compound & space group & method & result \\
\hline
CrNb4S4 & I4/m & r2SCAN & E$_{form}$ -0.92 eV atom⁻¹ \\
Hf$_{9}$Mo$_{4}$Ge & P6$_{3}$/mmc, no. 194 & r2SCAN & atomic volume 20.1 Å³ per atom \\